Computed values

At the HSE06//r²SCAN+rVV10 level, GaN(10$\bar{1}$0) passivated by one NH$_2$ on each outermost Ga and one H on each outermost N, with 6.1 HCl per nm² adsorbed (surface area of 0.99 nm² per cell) shows a highest occupied level of the slab's upper half (relative to vacuum) of -6.34 eV and a lowest unoccupied level of the slab's upper half (relative to vacuum) of -3.27 eV.
According to hybrid DFT (HSE06), interstitial Zn near the interface of amorphous SiO$_2$ on amorphous InGaZnO$_4$ (model 2) (distance to interface 1 = 0.7 Å, in a-SiO$_2$, CN(O) = 4 at q = +2, CN(O) = 4 at q = 0) (remark: one site in one model; a metastable level; includes a wider rearrangement of the stack; this method missed its lab check; includes rebonding) has a vertical level above valence band of amorphous InGaZnO4 (charge 0 to +1) of 0.67 eV, a relaxation energy after the vertical transition (charge 0 to +1) of 1.33 eV and a mass-weighted displacement ΔQ between the charge states (+1/0) of 12.9 amu^½ Å.
According to r²SCAN ΔSCF on r²SCAN+rVV10 geometries, an N atom (in C12H29N3Ta; bonded to C and Ta, and to Hf of the surface) of the adsorbed product of the step O-H* + Ta(NtBu)(NEt2)3 → O-Ta(NtBu)(NEt2)2* + HNEt2 on hydroxylated monoclinic HfO$_2$($\bar{1}$11) surface (2.3 terminal OH/nm², 2.3 bridging OH/nm²) (at a coverage of 0.76/nm²) (remark: not checked against measurements; the product may have lower forms) has a core-level N 1s binding-energy shift (relative to N bonded to C and Ta in gaseous Ta(NtBu)(NEt2)3) of -0.11 eV, an initial-state part of the N 1s shift (relative to N bonded to C and Ta in gaseous Ta(NtBu)(NEt2)3) of 0.96 eV and a final-state (screening) part of the N 1s shift (relative to N bonded to C and Ta in gaseous Ta(NtBu)(NEt2)3) of -1.07 eV.
According to DFT (r2SCAN), V$_{O}$-mediated F$_{O}$ diffusion in rhombohedral LaAlO$_3$ (path: the lowest for long-range travel, charge +1) (remark: the pair may not be bound; an unconfirmed saddle; not checked against measurements) has a migration barrier of 2.91 eV.
According to optB88-vdW//rev-vdW-DF2, the reaction MoH2(EtCp)2* → MoH(EtCp)2* + H* on Mo(110) precovered with 9.1 NH per nm² (in-plane cell area 1.75 nm²) (remark: the same calculation in rev-vdW-DF2 missed its lab check on clean surfaces' barriers; the layer has a lower arrangement that the search missed; the barrier may be far too high, as the path may not begin at the reactant's lowest pose) has an energy of the transition state relative to the gas-phase reactant of -1.86 eV and an energy of the transition state less that on the clean surface, both relative to the gas of 2.56 eV.
At the HSE06 on r²SCAN geometries level, an O atom (bonded to 1 In and 3 Zn; 2.93 Å from the defect) at an O vacancy (charge +2; the missing O was bonded to 1 In and 3 Zn; nearest metals Zn at 2.4 Å, In at 2.4 Å, Zn at 2.5 Å, Zn at 2.7 Å and Zn at 2.9 Å) in amorphous indium zinc oxide with an atomic In:Zn ratio of 1:3 (remark: such values missed their lab check; a learned potential made the glass) shows a quadrupole coupling C_Q of ¹⁷O of -3.31 MHz.
At the DFT (r2SCAN) level, a Zn atom (bonded to 4 O; 3.52 Å from the defect) at an O vacancy holding one H (charge +1; as H on metal; the missing O was bonded to 2 In and 1 Ga; nearest metals In at 1.9 Å, In at 2.1 Å, Ga at 2.8 Å, Zn at 3.3 Å and Ga at 3.4 Å) in amorphous oxide with a metal composition of In:Ga:Zn = 1:3:2 (remark: such values missed their lab check; a learned potential made the glass) shows a quadrupole coupling C_Q of ⁶⁷Zn of 23.7 MHz and a field-gradient asymmetry η of 0.29.
At the PBEsol ΔSCF on r²SCAN+rVV10 geometries level, a Cl atom (bonded to Si and Co of the surface; one of 2 alike) of intact adsorbed SnCl4 on pristine CoSi$_2$(111) terminated by a complete Si–Co–Si triple layer (at a coverage of 0.91/nm²) (remark: its lab check passed, but had no case like this; partly dissociated, with a bond stretched by over 18%; at best metastable, as a reacted form is lower) shows a core-level Cl 2p3/2 binding energy (from the Fermi level, calibrated to one measured line) of 198.90 eV.
According to r²SCAN ΔSCF, the Ca$_{Al}$–V$_{Al}$ pair in sapphire (Al$_2$O$_3$) (charge -2, atom: O with 1 O at 1.49 Å, 2 Al at 1.87 to 1.93 Å and 1 Ca at 2.16 Å, 1.8 Å from the defect) (remark: such values missed their lab check; less sure, as charge may have moved towards the hole) has a core-level O 1s binding-energy shift (relative to the perfect crystal) of 1.29 eV and a final-state (screening) part of the O 1s shift (relative to the perfect crystal) of -0.64 eV.
According to ωB97M-V/SMD//B3LYP-D4, the aqueous cleavage of the B-O bond of B(OH)F-OSi(OH)3 (a cluster model of borosilicate glass) by H3PO4 with H3O⁺ (3 further explicit waters, etchant at 1 mol/L, its parts already together, associative path) (remark: this method missed its lab check) has a Gibbs energy of the reactant complex relative to the separated reactants (25 °C) of 24.1 kJ/mol, a Gibbs energy of the first transition state relative to the separated reactants (B-O forms, 25 °C) of 39.4 kJ/mol, a Gibbs energy of the intermediate relative to the separated reactants (adduct, 25 °C) of 22.1 kJ/mol, a Gibbs energy of the second transition state relative to the separated reactants (B-O breaks and H transfer, 25 °C) of 53.0 kJ/mol and a Gibbs energy of the product complex relative to the separated reactants (25 °C) of 34.3 kJ/mol.
At the optB86b-vdW on r²SCAN geometries level, solute Mg atoms in IrO$_2$ (P4$_2$/mnm, No. 136) (element-rich limits at μ$_i$ = μ$_i$(pure element) or where a vacancy formation energy reaches zero, other compounds neglected) (remark: not checked against measurements; this route is in doubt) shows an equilibrium activation energy of diffusion as an interstitial, from its most stable site (Ir-rich) of 3.69 eV and an equilibrium activation energy of diffusion as an interstitial, from its most stable site (O-rich) of 6.52 eV.
According to r²SCAN+rVV10, Ta(NMe2)5 adsorbed on bare Al(111) (0.91 intact molecules per nm²) (remark: this method missed its lab check) has an adsorption energy (negative if bound) of -0.83 eV.
According to transition-state theory on RPBE, a single Co adatom at a close-packed step on vicinal Ni(100) (remark: the same calculation in r2SCAN+rVV10 missed its lab check on barriers) has a rate per path of descending the step by a hop (25 °C) of 5.9e-05 s⁻¹, a rate per path of descending the step by a hop (100 °C) of 0.14 s⁻¹, a rate per path of descending the step by a hop (250 °C) of 1000 s⁻¹ and a rate per path of descending the step by a hop (400 °C) of 140000 s⁻¹.
According to optB86b-vdW on r²SCAN geometries, vacancy-mediated migration of Mg in Zr (P6$_3$/mmc, No. 194) (on the Zr sublattice, in a pair with one Zr vacancy) (remark: not checked against measurements) has a migration barrier (within the (001) plane) of 0.67 eV, a upper bound on the migration barrier (in all three dimensions) of 0.67 eV, a top of the highest hop in which the guest moves (above the lowest guest-vacancy pair) of 0.69 eV and a solute-vacancy binding energy (positive if they attract) of 0.03 eV.
According to r²SCAN+rVV10, Zn_6 on low-temperature (α) cristobalite SiO$_2$(101), 4.9 F·nm⁻² (lowest-energy geometry found, no chemical reaction with the support) (remark: this method missed its lab check; a larger cell may hold a lower, longer shape) has a binding energy per atom against isolated adatoms (positive if bound) of 0.31 eV, an energy to detach one atom as an isolated adatom of 0.32 eV, an energy per atom relative to the bulk metal of 1.24 eV, a binding energy per atom against free atoms (positive if bound) of 0.44 eV, an energy to split into adsorbed clusters of 4 and 2 atoms of 0.58 eV and an energy to split into adsorbed clusters of 3 and 3 atoms of 1.07 eV.
According to ωB97X-D3(BJ), the gas-phase ligand exchange NbH3Cp2 + AlCl3 → NbH2Cp2Cl + AlHCl2 has an activation entropy at 298 K and 1 bar (from separated reactants, singlet path) of -172.7 J/(mol K) and a zero-point contribution to the activation enthalpy (from separated reactants, singlet path) of 2.7 kJ/mol.
At the DFT (r2SCAN) level, V-substituted SiGe (F-43m, 3.12% V occupancy on the Si site, 7.3×10²⁰ cm⁻³) (ordered alloy supercell, periodic charge-neutral doping, pristine r2SCAN lattice constants, SOC not included) (remark: not checked against measurements) shows a mean energy of the majority-spin V d level in the valence band (above the valence band edge) of -0.47 eV, a bottom of the majority-spin V d level in the valence band (above the valence band edge) of -1.21 eV, a top of the majority-spin V d level in the valence band (above the valence band edge) of -0.17 eV, a filling of the majority-spin V d level in the valence band of 99 % and a share on V of the majority-spin V d level in the valence band of 59 %.
At the optB88-vdW//rev-vdW-DF2 level, *RuCl4 + *AlCl3 → *AlCl4 + *RuCl3 on the mixed Al/Ru-terminated RuAl(110) surface (remark: this method puts whole depositions too far uphill) shows a reaction energy (each species adsorbed separately) of 0.83 eV.
At the hybrid DFT (HSE06) level, Sc on Y's site in cubic Y2O3 (Ia-3) (in its lowest form at each charge) (remark: not checked against measurements) shows a change in formation energy at a hydrostatic volume change of -1.5% (charge 0) of -111 meV, a change in formation energy at a hydrostatic volume change of +1.5% (charge 0) of 106 meV, a change in formation energy at -2% biaxial strain in the (001) plane in the most favourable orientation (charge 0) of -150 meV, a change in formation energy at +2% biaxial strain in the (001) plane in the most favourable orientation (charge 0) of 144 meV, a change in formation energy at -1% strain under uniaxial stress along [110] in the most favourable orientation (charge 0) of -39 meV and a change in formation energy at +1% strain under uniaxial stress along [110] in the most favourable orientation (charge 0) of 20 meV.
According to ωB97M-V/C-PCM//B3LYP-D4, the reaction of Si(OH)$_3$-OH with water, assisted by H$_2$SO$_4$, that cleaves its Si-O bond in aqueous solution (associative reaction path, 1 M etchant as a preformed complex, 3 added explicit waters) (remark: this method missed its lab check; in ωB97M-V/SMD it lies below a neighboring minimum, so is no barrier from that side) has a Gibbs energy of the first transition state relative to the separated reactants (Si-O forms and H transfer, 25 °C) of 46.1 kJ/mol and a Gibbs energy of the second transition state relative to the separated reactants (H transfer, 25 °C) of 47.2 kJ/mol.
At the optB88-vdW//rev-vdW-DF2 level, Sc(acac)3 adsorbed on Al/Sc-terminated Al3Sc(111) precovered with 4.9 CH3 per nm² (2.03 nm² cell, acac: acetylacetonate) (remark: the same calculation in rev-vdW-DF2 missed its lab check on clean surfaces; it binds differently on the clean surface) shows a change in adsorption energy from the clean surface (positive if weaker) of 1.33 eV.
At the transition-state theory on RPBE//r²SCAN+rVV10 level, the reaction SiH4(g) → SiH3* + H* (dissociative adsorption) at two atoms of one trimer (bare As and bare As) on bare InAs(111)B-(2×2) (A = 1.92 nm² per surface cell) (remark: r2SCAN+rVV10 missed its lab check on barriers) shows a log10 of the rate of crossing the barrier in s⁻¹ (from the gas at 1 Torr, per free site, 400 °C) of -10.9, a log10 of the rate of crossing the barrier in s⁻¹ (from the gas at 1 Torr, per free site, 550 °C) of -8.2 and a log10 of the rate of crossing the barrier in s⁻¹ (from the gas at 1 Torr, per free site, 700 °C) of -6.4.
At the HSE06+D3(BJ) level, interstitial H near the interface of amorphous Al2O3 on SnO(001) (4.9 Å from interface 2 in a-Al$_2$O$_3$, bonded to 1 O for q = +1 and to 2 Al for q = -1) (remark: one site in one model) shows a net spin moment (charge state +1) of 0.00 μB, a length of the H atom's shortest bond, to O (charge state +1) of 0.978 Å and an intrinsic atomic orbital (IAO) charge of the H atom (charge state +1) of 0.40 e.
According to HSE06 ΔSCF on r²SCAN geometries, an O atom (neighbours Zn at 1.90 Å (which has 4 O), Zn at 1.92 Å (4 O), Zn at 1.96 Å (4 O), Zn at 2.34 Å (4 O); 2.35 Å from the defect) at an O vacancy (charge 0; the missing O was bonded to 1 Ga and 3 Zn; nearest metals Zn at 1.5 Å, Ga at 1.6 Å, Zn at 2.0 Å, Zn at 2.7 Å and Zn at 3.5 Å) in amorphous oxide with a metal composition of In:Ga:Zn = 1:3:6 (remark: not checked against measurements; a learned potential made the glass) has a core-level O 1s binding-energy shift (relative to its element's mean in the defect-free film) of -0.12 eV.
According to hybrid DFT (HSE06), the B$_{C}$–Ge$_{Si}$ pair in 4H-SiC (4H polytype, charge +1, spin 1, on the hexagonal site of Si and the quasi-cubic site of C, about C1 symmetry, nucleus: Si with 3 C at 1.87 to 1.89 Å and 1 B at 1.99 Å, 1.99 Å from the atom with the most spin) (remark: the ground state is unsure; the isotropic part lacks core polarization) has a principal ²⁹Si hyperfine value (smallest in size) of -10.5 MHz, a principal ²⁹Si hyperfine value (middle in size) of 16.7 MHz and a principal ²⁹Si hyperfine value (largest in size) of 17.2 MHz.
At the r²SCAN with semicore states level, an O atom (bonded to 2 In and 1 Ga at 1.78 to 2.18 Å) in amorphous indium gallium oxide with an atomic In:Ga ratio of 3:1 (no defects, quench #6) (remark: such values missed their lab check; a learned potential made the glass) shows a quadrupole coupling C_Q of ¹⁷O of 5.91 MHz.
At the transition-state theory with Eckart tunneling on CCSD(T)//ωB97X-D3(BJ) level, the gas-phase reaction NbCl$_5$ + PH$_3$ → Nb(PH$_2$)Cl$_4$ + HCl (remark: the same calculation in ωB97M-V missed its lab check on rates; its basis overbinds saddles with such heavy atoms, so the barrier is probably too low) shows a log10 of the rate constant in cm³ molecule⁻¹ s⁻¹ (100 °C, high-pressure limit) of -25.6, a log10 of the rate constant in cm³ molecule⁻¹ s⁻¹ (200 °C, high-pressure limit) of -23.0, a log10 of the rate constant in cm³ molecule⁻¹ s⁻¹ (300 °C, high-pressure limit) of -21.3 and a log10 of the rate constant in cm³ molecule⁻¹ s⁻¹ (400 °C, high-pressure limit) of -20.0.
At the B2GP-PLYP-D3(BJ)//ωB97X-D3(BJ) level, the gas-phase ion-pair formation e⁻ + La(OH)(OEt)2 → La(OH)(OEt)⁺ + OEt⁻ + e⁻ (remark: not checked against measurements) shows a thermochemical threshold energy at 0 K of 7.87 eV.
At the r²SCAN+rVV10//rev-vdW-DF2 level, CH$_3$CHI(ads) on Cl-precovered Rh(111) with an Cl areal density of 6.0 × 10^14 cm⁻² (in-plane cell area 1.01 nm²) (remark: the same calculation in rev-vdW-DF2 missed its lab check on clean surfaces; the slab's lower magnetic state isn't used) shows a formation energy (against CH4(g), HI(g) and H2(g)) of 0.85 eV.
According to r²SCAN molecular dynamics, the recoil ejection of F from the surface of initially bare diamond(100), with symmetric dimers (2×1), then modified (added F: 15.8 per nm²) (outermost F atom with 1 F-C bond to the surface, recoil along the outward surface normal, 1.01 nm² cell, 0 K) (remark: this method missed its lab check on differences between elements' cohesive energies) has a threshold recoil energy of 5.34 eV and a ratio of the threshold recoil energy to the frozen-atom removal energy of 1.13.
According to ωB97M-V/C-PCM//B3LYP-D4 with no outer waters, the aqueous equilibrium [Mg(H2O)6]²⁺ + C10H12N2O8⁴⁻ ⇌ [Mg(C10H12N2O8)(H2O)]²⁻ + 5 H2O (ligand, in any protonation state: ethylenediaminetetraacetate) (remark: the same calculation in ωB97M-V/SMD missed its lab check) has a log10 of the binding constant at 25 °C of 46.2.
At the r²SCAN+rVV10 level, a 4-atom Sn cluster on bare ZrN(100) (lowest form found, unreacted with the surface) (remark: this method missed its lab check) shows a binding energy per atom against isolated adatoms (positive if bound) of -0.22 eV, an energy to detach one atom as an isolated adatom of -0.33 eV, a binding energy per atom against free atoms (positive if bound) of 3.67 eV and an energy to split into adsorbed clusters of 2 and 2 atoms of -0.25 eV.